Computed values

Task: estimate the hybrid DFT (HSE06) result for hexagonal YbPdSn (P-62m, No. 189).
Answer: theoretical electronic band gap 0.00 eV

Task: estimate the DFT (r2SCAN) result for cubic BaHg4F12 (Im-3m, No. 229).
Answer: reflectance at 450 nm 1 %, reflectance at 550 nm 1 %, reflectance at 633 nm 11 % and reflectance at 650 nm 13 %

Q: What does DFT (r2SCAN) give for Ba4Al3Sn (Pmm2)?
A: The Ba 5p orbital occupancy per atom is 6.0, the barycentre of the filled part of the Ba 5p band referenced to the Fermi energy is -14.12 eV, the Al 3p orbital occupancy per atom is 2.8, the barycentre of the filled part of the Al 3p band referenced to the Fermi energy is -1.39 eV, the Sn 5s orbital occupancy per atom is 1.5 and the barycentre of the filled part of the Sn 5s band referenced to the Fermi energy is -6.99 eV.

Q: What does r²SCAN+rVV10 give for monoclinic KNaBeCl4 (P21/m, No. 11)?
A: The m*h,b is 1.2 m0, the hole eff. mass (6° from [101]) is 9.5 m0 and the hole eff. mass (10° from [10−1]) is 32 m0.

Q: What does DFT (r2SCAN) give for triclinic Ca2AgTeO6 (P1, No. 1)?
A: The average volume of silver atoms by Bader partitioning is 15.6 Å³, the average volume of calcium atoms by Bader partitioning is 12.2 Å³, the average volume of tellurium atoms by Bader partitioning is 8.7 Å³ and the average volume of oxygen atoms by Bader partitioning is 14.0 Å³.

Task: estimate the DFT (r2SCAN) result for hexagonal Sr2Ir12Si7 (P-6, No. 174).
Answer: mean atomic volume 15.2 Å³ per atom

Task: estimate the DFT (r2SCAN) result for cubic Fe7PtN2 (Fm-3m, No. 225).
Answer: Pt local moment 0.37 μ_B and N local moment 0.06 μ_B

Q: What does r²SCAN+rVV10 give for Fr4OBr2 (I4/mmm)?
A: The mean Bader effective charge QB of Fr is 0.80 e, the mean Bader effective charge QB of O is -1.50 e and the mean Bader effective charge QB of Br is -0.86 e.

Task: estimate the r²SCAN+rVV10 result for the 119Sn Mössbauer spectrum of monoclinic BaSn5Te6 (C2/m, No. 12).
Answer: average isomer shift relative to CaSnO3 or SnO2 3.60 mm/s

Q: What does DFT (r2SCAN) give for 2H-Au?
A: The mean Bader effective charge QB of Au is 0.00 e.

Q: What does r²SCAN+rVV10 give for monoclinic Ba2In2Bi3 (C2/m, No. 12)?
A: The barium 5d density of states at the Fermi energy per eV per barium atom is 0.11, the indium 5s density of states at the Fermi energy per eV per indium atom is 0.11, the indium 5p density of states at the Fermi energy per eV per indium atom is 0.10, the bismuth 6s density of states at the Fermi energy per eV per bismuth atom is 0.019 and the bismuth 6p density of states at the Fermi energy per eV per bismuth atom is 0.17.

Q: What does DFT (r2SCAN) give for orthorhombic TiTa2B4 (Immm, No. 71)?
A: The bare conduction-electron plasma energy Ep is 4.44 eV, the lowest of the three principal unscreened plasma energies is 4.20 eV, the energy of the lowest-lying plasmon is 23.40 eV, the solar absorptance αs (opaque) is 43 %, the VLT (10 nm film) is 24 % and the width of the energy range where the principal components of Re ε differ in sign is 0.00 eV.

Task: estimate the r²SCAN+U result for triclinic CuP4O11 (P-1, No. 2).
Answer: μ_0M_s 0.059 T

Q: What does DFT (r2SCAN) give for tetragonal Sc2MgPt4Ga (P4/mmm, No. 123)?
A: The reflectance dip wavelength is 400 nm and the R at the reflectance dip is 36 %.

Q: What does DFT (r2SCAN) give for Sc3ZrO6 (P21/m)?
A: The width of the energy range where the principal components of Re ε differ in sign is 0.75 eV and the mean ε2 over 800–2500 nm (interband only, no Drude term) is 2.3.

Task: estimate the DFT (r2SCAN) result for hexagonal Zr3Ni2IrAl3 (P-62m, No. 189).
Answer: interband part of Im ε(ω) at a photon energy of 3 eV 14 and interband part of Im ε(ω) at a photon energy of 5 eV 9.5